We ran r²SCAN+rVV10 on a polar orthorhombic HfO2(111) thin film (space group Pca2_1) with nickel (111) top and bottom electrodes shorted together (6 cation layers thick, fcc Ni strained to match the film, abrupt interfaces, single domain, polarization referenced to cubic fluorite) (remark: not checked against measurements) and found that its electrode ε2 (lower principal value, matched to film, tensile +) is -3.5 % and its highest eigenvalue of the in-plane strain tensor of the electrode matched to the film (tension positive) is -0.9 %.
When a T-phase (P4mm) PbTiO3 (001) layer between two grounded Fe (001) contacts (monodomain ferroelectric of 17 cation planes with TiO2 terminations, bcc iron epitaxially strained to it, atomically sharp interfaces) is calculated with r²SCAN+rVV10 (remark: not checked against measurements), the electrode ε2 (lower principal value, matched to film, tensile +) is -4.0 % and the highest eigenvalue of the in-plane strain tensor of the electrode matched to the film (tension positive) is -4.0 %.